| Crystal | Symmetry | Case | Theory | Remark | Result |
|---|---|---|---|---|---|
| c-BN | - | chromium atom occupying a boron lattice site ($\mathrm{Cr_{B}}$), charge state +1, S = 1, approximately T$_{d}$ symmetry | r2SCAN on HSE06 geometries | - | N↑ − N↓ summed over all B atoms 0.15 electrons; N↑ − N↓ summed over all Cr atoms 1.90 electrons; N↑ − N↓ summed over all N atoms -0.05 electrons |
| zinc-blende SiC | - | boron–boron defect pair ($\mathrm{B_{C}}$–$\mathrm{B_{Si}}$), S = 1/2 defect in 3C, Q = -1, ~C_3v | PBEsol on HSE06 geometries | - | N↑ − N↓ summed over all B atoms 0.51 electrons; N↑ − N↓ summed over all C atoms 0.35 electrons; N↑ − N↓ summed over all Si atoms 0.14 electrons |
| HfSiO4 | I41/amd | B on Si's site next to P on Si's site, charge -1, spin 1/2, about C1 symmetry | HSE06 hybrid DFT | this charge is never the stable one | N↑ − N↓ summed over all B atoms 0.00 electrons; N↑ − N↓ summed over all Hf atoms 0.04 electrons; N↑ − N↓ summed over all O atoms 0.47 electrons; N↑ − N↓ summed over all P atoms 0.48 electrons; N↑ − N↓ summed over all Si atoms 0.01 electrons |